First-principles data

Formula  Case  Method  Remark  Result
alpha-quartz silicon(IV) oxide  C–H complex (C_{O}–Hᵢ), charge -1, C1 symmetry, local vibrational mode: the highest of 2, mainly a stretch of C-H  r2SCAN  -  Δω_harm (H→D at the defect) -850.2 1/cm; harmonic isotopic frequency ratio ω_H/ω_D (D substituted for the H atom of the defect) 1.364; harmonic isotopic shift Δν relative to ¹²C on ¹³C labeling of the defect's C atom -8.9 1/cm
cubic dysprosium(III) oxide  Ta in an interstitial position  G₀W₀@r²SCAN + r²SCAN relaxation energies  a lower state may be missing; spin-orbit coupling matters here, and is left out; less sure for a partly filled d or f shell; an unsure finite-size correction; the host's gap may be too narrow; not converged with the cell's size; not checked against measurements  trap level E_t − E_v (4+/5+) 2.96 eV